With r2SCAN+rVV10, we obtain for nitrogen substituted on the oxygen site at the 180° domain wall on (100) in ferroelectric Pca2_1 HfO2 (no sign change of the tetragonal X_2⁻ mode, polar layers in register, net charge -1, defect at fractional position (0.25, 0.25, 0.25) of the nonpolar parent, O site with CN = 4, wall area 51 Å² per defect) a shortest bond of N (at its best place at the wall) of 2.06 Å, a Bader charge of N (at its best place at the wall) of -1.75 e, a shortest bond of N (in its preferred domain) of 2.07 Å and a Bader charge of N (in its preferred domain) of -1.74 e.